DFT results

Si (Fd-3m) with Zn on 3.12% of the Si sites (1.5×10²¹ cm⁻³), periodic array of neutral dopants, at the undoped r2SCAN lattice, no spin-orbit coupling by r2SCAN (remark: the same calculation in HSE06 missed its lab check; the band is ill-defined at some k-points; the mass is rough, as the band is strongly mixed) => optical m* for p-type carriers 0.459 m_e, unscreened plasma energy ħω_p 3.05 eV
heavily Zn-doped InAlP2 (P-4m2) with 6.25% substitution on the In sublattice (6.8×10²⁰ cm⁻³), ordered alloy, neutral dopants in a periodic supercell, undoped r2SCAN lattice parameters, without SOC by LAK on r2SCAN geometries (remark: the same calculation in HSE06 missed its lab check) => optical m* for p-type carriers 0.709 m_e, unscreened plasma energy ħω_p 1.15 eV
Si3Ge (P-4m2) with Zn on 2.08% of the Si sites (7.5×10²⁰ cm⁻³), ordered alloy, periodic array of neutral dopants, site beside 2 Si and 2 Ge, at the undoped r2SCAN lattice, site symmetry mm2, no spin-orbit coupling by TASK on r2SCAN geometries (remark: the same calculation in HSE06 missed its lab check; another form is close in energy, and other methods may prefer it; the mass is rough, as the band is strongly mixed) => optical m* for p-type carriers 0.392 m_e, unscreened plasma energy ħω_p 2.30 eV
crystalline SiGe (F-43m) containing 6.25 Be_Ge impurities per hundred Ge sites (1.5×10²¹ cm⁻³), ordered alloy, neutral dopants in a periodic supercell, undoped r2SCAN lattice parameters, without SOC by TASK on r2SCAN geometries (remark: the same calculation in HSE06 missed its lab check) => optical m* for p-type carriers 0.369 m_e, unscreened plasma energy ħω_p 3.31 eV
crystalline AlAs (F-43m) containing 6.25 Zn_Al impurities per hundred Al sites (1.4×10²¹ cm⁻³), neutral dopants arranged periodically, fixed undoped r2SCAN cell, without spin-orbit interaction by HSE06 on r2SCAN geometries (remark: this method missed its lab check) => optical m* for p-type carriers 0.541 m_e, unscreened plasma energy ħω_p 1.86 eV
heavily Be-doped GaAlAs2 (P-4m2) with 6.25% substitution on the Al sublattice (6.8×10²⁰ cm⁻³), ordered alloy, neutral dopants in a periodic supercell, undoped r2SCAN lattice parameters, without SOC by TASK on r2SCAN geometries (remark: the same calculation in HSE06 missed its lab check) => optical m* for p-type carriers 0.480 m_e, unscreened plasma energy ħω_p 1.40 eV
3C-SiC crystal (F-43m) with 3.0×10²¹ beryllium atoms per cubic centimeter incorporated on 6.25% of its silicon sites, periodic dopant array, charge state q = 0, cell fixed to the undoped r2SCAN lattice, local symmetry -43m, no SOC by r2SCAN (remark: the same calculation in HSE06 missed its lab check; another form is close in energy, and other methods may prefer it; the band is ill-defined at some k-points; the mass is rough, as the band is strongly mixed) => optical m* for p-type carriers 0.831 m_e, unscreened plasma energy ħω_p 3.17 eV
Zn-doped BAs (F-43m, 6.25% of B sites substituted, 2.3×10²¹ cm⁻³), periodic array of neutral dopants, at the undoped r2SCAN lattice, no spin-orbit coupling by HSE06 on r2SCAN geometries (remark: this method missed its lab check; the mass is rough, as the band is strongly mixed) => optical m* for p-type carriers 0.385 m_e, unscreened plasma energy ħω_p 2.86 eV
crystalline SiGe (F-43m) containing 6.25 Be_Si impurities per hundred Si sites (1.5×10²¹ cm⁻³), ordered alloy, neutral dopants in a periodic supercell, undoped r2SCAN lattice parameters, without SOC by r2SCAN (remark: the same calculation in HSE06 missed its lab check) => optical m* for p-type carriers 0.394 m_e, unscreened plasma energy ħω_p 3.20 eV
substitutional Ge_(1−x)Zn_x (Fd-3m, x = 3.12%, [Zn] = 1.4×10²¹ cm⁻³), periodic dopants in charge state q = 0, undoped lattice parameters from r2SCAN, w/o SOC, CB edge taken as Ec(L) by TASK on r2SCAN geometries (remark: the same calculation in HSE06 missed its lab check; the mass is rough, as the band is strongly mixed) => optical m* for p-type carriers 0.340 m_e, unscreened plasma energy ħω_p 3.33 eV
crystalline silicon (Fd-3m) with 7.7×10²⁰ cm⁻³ of beryllium impurities occupying 1.56% of the lattice sites, neutral dopants arranged periodically, fixed undoped r2SCAN cell, without spin-orbit interaction by TASK on r2SCAN geometries (remark: the same calculation in HSE06 missed its lab check) => optical m* for p-type carriers 0.378 m_e, unscreened plasma energy ħω_p 2.38 eV